First-principles data

Compound & Space group & Method & Result \\
\hline
Ba₂LaAg₅Te₆ & C2/m, no. 12 & PBEsol & V/N 30 Å3/atom \\
SnZr₃SSe₇ & P3m1, no. 156 & PBE+D3(BJ) & computed energy band gap 0.2 eV \\